DFT results

Sc4PAsBi2 in No. 10, at 1 GPa
functional: r²SCAN
distance from scandium to the furthest atom in its first coordination sphere: 2.988 Å
relative change in volume ΔV/V0: -1.228 %

Sc2Se3 in No. 71, -0.5% uniaxial strain along [010]
functional: r²SCAN
distance from scandium to the furthest atom in its first coordination sphere: 2.709 Å
mean strain normal to the load axis: 0.118 %

Sc2InN3 in No. 71, at 15 GPa
functional: r²SCAN
distance from scandium to the furthest atom in its first coordination sphere: 2.236 Å
relative change in volume ΔV/V0: -6.260 %

ScTaO4 in No. 15, -3.6% biaxial strain in the (001) plane
functional: HSE06
distance from scandium to the furthest atom in its first coordination sphere: 2.298 Å
strain along the (001) plane normal: 3.638 %

Sc2InAlN4 in No. 65, -1% biaxial strain in the (100) plane
functional: r²SCAN
distance from scandium to the furthest atom in its first coordination sphere: 2.217 Å
strain along the (100) plane normal: 0.491 %

Rb2YScSe4 in No. 10, -1.2% uniaxial strain along [001]
functional: r²SCAN
distance from scandium to the furthest atom in its first coordination sphere: 2.782 Å
mean strain normal to the load axis: 0.287 %

CrB-type ScSi, -3% uniaxial strain along [010]
functional: r²SCAN
distance from scandium to the furthest atom in its first coordination sphere: 2.910 Å
mean strain normal to the load axis: 0.467 %